First-principles data

crystal, symmetry, system, method, remark, result
β-Si3N4(0001) with 6.0 NH2 and 6.0 NH per nm², -, "band of the symmetric N-H stretch of hydrogen-bonded NH2 bonded to Si (the higher in wavenumber of 2 such; 2 modes per cell) at the reacting site after the step N-MoF5* + N2H4 → N-MoF4(NHNH2)* + HF (earlier: MoF6 binds at N-H and loses F as HF; one surface proton had also moved), 1.5 nm² cell", PBEsol, "not checked against measurements; the product may have lower forms; rough, from few k-points", "infrared intensity (per cell, summed over both in-plane directions) 360 km/mol"
amorphous SiO2 with 4.1 OH per nm², -, "reaction [CH3O3S]* + MoCl5 → Cl* + [CH3O3S]MoCl4 at a full inhibitor layer of methanesulfonic acid (bound by MeSO3H + OH* → CH3SO3* + H2O; 3.4 per nm²), less one molecule per cell,, 1.45 nm² cell", HSE06-D3(BJ)//r²SCAN+rVV10, not checked against measurements; one patch of a glass that a learned potential made; the slab has a lower form, reaction energy (from the separated reactants to the adsorbed products) -0.30 eV; reaction energy (from the separated reactants to the separated products) 0.42 eV
bare TiN(100), -, "C atom (in C2H6N; bonded to 3 H and N; one of 2 alike) of the adsorbed product of the step HfCp(NMe2)3 → Hf(C5H5)(NMe2)2* + NMe2*, coverage 0.86 per nm²", r²SCAN+rVV10, the program warned about the relaxation's electronic state; the product may have lower forms, shortest bond length C-H 1.09 Å; longest bond length C-H 1.11 Å; bond length C-N 1.44 Å; height above the adsorbate-free surface's top heavy atom 2.9 Å
intermetallic MoPt, Pmma, "(100) single crystal, in-plane transport perpendicular to [010], fully diffuse surface scattering (p = 0)", r²SCAN + a Boltzmann size-effect model, not checked against measurements; its bulk resistivity comes from a calculation that missed its lab check, thin-film resistivity at 295 K (5 nm thick) 51.5 μΩ cm; thin-film resistivity at 295 K (10 nm thick) 42.5 μΩ cm; thin-film resistivity at 295 K (20 nm thick) 37.5 μΩ cm
Al-terminated C2/m CuAl(001) roughened by a half-monolayer strip of its own atoms between two straight steps, -, "cut with its top layer 0.22 Å above the next (Al) layer, termination variant 1, steps about 12.0 Å apart, 97 Å² surface cell, cell with β = 125°", PBEsol + Boltzmann transport, the same calculation in r2SCAN missed its lab check on pure metals; the bare face reconstructs in a wider cell, "diffuseness 1 - p of electron scattering (share of drift momentum lost, 0 if specular) 0.723; added resistivity times thickness per surface of a thick film (averaged over current directions) 16.76 μΩ cm nm; added resistivity times thickness per surface of a thick film (current along [010], parallel to the steps) 7.56 μΩ cm nm; added resistivity times thickness per surface of a thick film (current along [100], across the steps) 25.83 μΩ cm nm"
the reaction SiCl3CH3* → CH3* + SiCl3* on Si-terminated NiSi2(111), -, -, harmonic transition-state theory on rev-vdW-DF2, this method missed its lab check on barriers, "log10 of the forward rate constant in s⁻¹ (200 °C) -6.1; log10 of the forward rate constant in s⁻¹ (300 °C) -2.8; log10 of the forward rate constant in s⁻¹ (400 °C) -0.4; log10 of the backward rate constant in s⁻¹ (300 °C, per site at unit coverages) -9.2; log10 of the reaction probability per collision from the gas (300 °C) -15.7"
o-HfO2, Pca2_1, Ti interstitial defect, DD-RSH-CAM, -, "distance from the Ti atom to its nearest neighbour, O (charge +4) 1.87 Å; distance from the Ti atom to its nearest neighbour, O (charge +3) 1.92 Å; distance from the Ti atom to its nearest neighbour, O (charge +2) 1.93 Å; distance from the Ti atom to its nearest neighbour, O (charge +1) 1.96 Å; distance from the Ti atom to its nearest neighbour, O (charge 0) 2.03 Å; distance from the Ti atom to its nearest neighbour, O (charge -2) 2.04 Å"
the reaction CHCHCHCHCH* + O* → CHCHCCHCH* + OH* on Mo(110), -, -, rev-vdW-DF2, -, C-H distance in the transition state (breaking bond) 1.50 Å; H-O distance in the transition state (forming bond) 1.25 Å; magnitude of the transition state's imaginary frequency (rigid slab) 1425 cm-1; net Bader charge on the adsorbate in the transition state -2.64 e; zero-point correction to the forward barrier -0.17 eV
t-Hf0.5Zr0.5O2(100) (space group P42/nmc) between Si-terminated CoSi2(001) electrodes in short circuit, -, "8 cation planes thick, ordered alloy, clamped to the polar phase's lattice, pseudocubic indices, fourfold axis in the plane along the polar phase's long axis, fluorite-type CoSi2 strained to fit the film, abrupt single-domain model, at the narrower of its two interfaces", r²SCAN+rVV10, "not checked against measurements; the electrode is strained by up to 5.1%; the film didn't stay uniform, so its phase and any polarization are only the starting ones; the film reconstructed here", areal density of contacts from the film's Hf to the electrode's Si 15.1 per nm²; shortest length of contacts from the film's Hf to the electrode's Si 2.96 Å; mean length of contacts from the film's Hf to the electrode's Si 3.10 Å
"bare Si(100), with buckled dimers (p(2×2))", -, "O atom (in C5MoO5; bonded to C; O-C 1.15 Å; one of 3 alike) of reacted Mo(CO)6 (split into C5MoO5 (on Si) and CO (on Si)), coverage 0.85 per nm²", r²SCAN ΔSCF on r²SCAN+rVV10 geometries, "its lab check passed, but had no case like this; other products may be lower", "core-level O 1s binding energy (from the vacuum level of the adsorbate-free surface, calibrated to one measured line) 538.33 eV"
AlI* → Al* + I* on Cu(111), -, -, harmonic transition-state theory on r²SCAN+rVV10//rev-vdW-DF2, the same calculation in rev-vdW-DF2 missed its lab check on barriers; an earlier saddle may be higher, "log10 of the forward rate constant in s⁻¹ (200 °C) 10.0; log10 of the forward rate constant in s⁻¹ (300 °C) 10.5; log10 of the forward rate constant in s⁻¹ (400 °C) 10.8; log10 of the backward rate constant in s⁻¹ (300 °C, per site at unit coverages) 11.6; log10 of the reaction probability per collision from the gas (300 °C) 0.0"
F2 adsorbate on a clean CoSi2(111) substrate ending in a Si/Co/Si trilayer, -, "coverage 0.91 per nm², reacted: split into 2 × F (on Si), 1 F-F bond opened", vdW-DF2, -, shortest bond from adsorbate F to surface Si 1.64 Å
amorphous InGaZnO4 with a low mass density of 5.53 g cm⁻³, -, "O atom (bonded to 3 In and 1 Ga; 3.38 Å from the defect) at interstitial H (charge -1; as H on metal; nearest metals In at 1.8 Å, In at 2.1 Å, Zn at 2.9 Å, In at 3.4 Å and In at 3.5 Å)", HSE06 on r²SCAN geometries, such values missed their lab check; a learned potential made the glass; usually not the lowest form at this charge, quadrupole coupling C_Q of ¹⁷O -2.79 MHz
"N substituting for O, with F added, near the a-Al2O3/a-InGaZnO4 interface", -, at a depth of 0.2 Å in amorphous InGaZnO4 from interface 1, r²SCAN, one site in one model; includes a wider rearrangement of the stack; its depth differs with its charge; not checked against measurements, "passivation reaction energy (negative if exothermic) exchanging atoms with F2 molecules (Fermi level at mid-gap of amorphous InGaZnO4) -4.74 eV; passivation reaction energy (negative if exothermic) from HF, releasing 1/2 H2 (Fermi level at mid-gap of amorphous InGaZnO4) -1.92 eV"
aq. reaction producing SiH3(OH) + SiCl(OH)(OSiH3)2 from H2O + SiCl(OSiH3)3, -, "solutes in molecular (undissociated) form, 1 M in pure water, implicit solvation only", r²SCAN-D4/SMD//B3LYP-D4, checked against only a few measurements, Gibbs energy of reaction at 25 °C 6.4 kJ/mol
one Mo atom on free-standing monolayer 1H-WS2 with a vacancy of one W and three of its S neighbours (cut from the upper face), -, where it lands from below, r²SCAN+rVV10, this method missed its lab check, height above the sheet's mid-plane -0.11 Å
Ru_6/1T-HfS2 (monolayer), -, "putative global minimum, unreacted with the surface", PBEsol, "the same calculation in r2SCAN+rVV10 missed its lab check; a much lower form may have been missed; a larger cell may hold a lower, longer shape; rests on an intact structure that is metastable against reacting with the surface; the flat form isn't level", energy to split into adsorbed clusters of 4 and 2 atoms -0.04 eV
SiO2/4H-SiC stack with (0001) and (000-1) interfaces (model 4), -, "C atom (bonded to 1 O at 1.40 Å and 3 C at 1.63 to 1.67 Å; bonded to the added O; 0.9 Å into the 4H-SiC from the interface at the Si face (0001) of 4H-SiC) at a C dangling bond (backed by three C, a C on a Si site of the top layer) with added OH (charge 0; 0.2 Å into the amorphous SiO2 from the interface at the Si face (0001) of 4H-SiC) in a stack", HSE06 ΔSCF, atoms' shifts narrowly missed their lab check; one small model of the interface, core-level C 1s binding-energy shift (relative to the mean line inside the 4H-SiC without the defect) 4.27 eV
tetragonal (P42/nmc) ZrO2 with Cr on 6.25% of the cation sites and compensating vacancies on 1.56% of the O sites, -, "stress-free, one quasi-random Zr30Cr2O63 cell", PBEsol, the same calculation in r2SCAN+rVV10 missed its lab check, mean static permittivity (at fixed strain) 54.9; lowest principal static permittivity (at fixed strain) 20.4; middle principal static permittivity (at fixed strain) 69.5; highest principal static permittivity (at fixed strain) 74.8
"O-precovered Ru(0001) (0.25 ML, hcp sites, 2×2)", -, "O atom (in CO; bonded to C) of reacted Cr(CO)6 (split into C5CrO5 (on Ru) and CO (on Ru)), surface concentration Γ = 0.99 nm⁻²", r²SCAN on r²SCAN+rVV10 geometries, other products may be lower, "Bader charge of O (ground state) -1.13 e; Bader charge of O (with the core hole, counting its charge) -0.72 e; adsorbate's gain of Bader electrons with the core hole (which overstates the charge transfer) 0.97"
zinc-blende InAs, F-43m, "O on As's site, charge +1, no free-carrier scattering, 1e20 defects/cm³", r²SCAN + T-matrix and Boltzmann transport, "this method missed its lab check on dopants that give free carriers; the host's gap nearly or wholly closes in this functional; rough, as an atom is too loosely held to be harmonic", mean phonon-defect scattering rate from the mass change alone (0.5 THz) 0.016 ns⁻¹; mean phonon-defect scattering rate from the mass change alone (1 THz) 0.34 ns⁻¹; mean phonon-defect scattering rate from the mass change alone (1.5 THz) 3.8 ns⁻¹; mean phonon-defect scattering rate from the mass change alone (2 THz) 7.3 ns⁻¹
gaseous Mo(OH)2⁻, -, "quartet, anion of: dihydroxomolybdenum", B2GP-PLYP-D3(BJ)//ωB97X-D3(BJ), spin-contaminated, electronic energy of the sextet relative to the quartet 0.22 eV
(10-10)-oriented AlN whose outermost Al atoms each carry one NH2 and whose outermost N atoms each carry one H, -, "surface N atom (bonded to 2 H and Al, and to Al of the adsorbate; donating 2 H bonds to N; level with the adsorbate-free surface's top heavy atom) beside the adsorbed product of the step N-H* + AlMe2Cl → N-AlMeCl* + CH4, surface concentration Γ = 1.08 nm⁻²", r²SCAN ΔSCF on r²SCAN+rVV10 geometries, "its lab check passed, but had no case like this; the product may have lower forms", "core-level N 1s binding energy (from the vacuum level of the adsorbate-free surface, calibrated to one measured line) 402.77 eV; core-level N 1s binding-energy shift (relative to the substrate's own line) 1.90 eV; initial-state part of the N 1s shift (relative to the substrate's own line) 0.87 eV; final-state (screening) part of the N 1s shift (relative to the substrate's own line) 1.03 eV"
the gas-phase dissociative electron attachment e⁻ + BFCl → BCl + F⁻, -, -, r²SCAN-D4//ωB97X-D3(BJ), not checked against measurements, thermochemical threshold energy at 0 K 2.49 eV